DFT results

Formula & Space group & Case & Method & Result \\
\hline
Cl$_5$CuFr$_2$ & I4mm, #107 & - & r²SCAN+rVV10 shifted to the HSE06 gap & refractive index at a wavelength of 589 nm 0.45 \\
CoGa$_2$La$_2$ & P$\bar{1}$, #2 & - & DFT (r2SCAN) & minimum Co–Ga interatomic distance 2.43 Å; minimum La–Co interatomic distance 2.87 Å \\
Au$_2$CuSr$_6$ & Pnnm, #58 & 197Au Mössbauer spectrum & DFT (r2SCAN) & Au quadrupole splitting 0.21 mm/s; Au-site V$_{zz}$ 1.94 ×10²¹ V/m²; Au-site field-gradient asymmetry parameter 0.32 \\
PtSc$_2$Si$_2$ & Immm, #71 & - & DFT (r2SCAN) & Pt-site V$_{zz}$ -8.07 ×10²¹ V/m²; Pt-site field-gradient asymmetry parameter 0.51 \\
MnPd5Au2 & Pbam & - & r²SCAN+SOC & orbital moment per Mn atom (M ∥ c) 0.018 μ_B; Mn orbital moment for magnetization along the b axis 0.014 μ_B \\
PrSbTe & P4/nmm, #129 & - & r²SCAN+rVV10 & formation enthalpy -1.40 eV/atom \\
Cs$_3$Pm$_3$PuS$_8$ & R$\bar{3}$m, #166 & - & r²SCAN+rVV10 & magnitude of the Pu spin magnetic moment with spin-orbit coupling, excluding 4f moments 3.78 μ_B \\
O$_6$PdPtSr & P312, #149 & - & r²SCAN shifted to the HSE06 gap & refractive index at a wavelength of 589 nm 0.79 \\